First-principles data

Calculations on a lead-on-indium substitution (PbIn) in InAl3P4 in P-43m (ordered phase of the alloy) with DD-RSH-CAM yield a distance between Pb and its nearest neighbor P in the -1 charge state of 2.73 angstrom and a displacement of Pb from the lattice site in charge state -1 of 0.03 angstrom.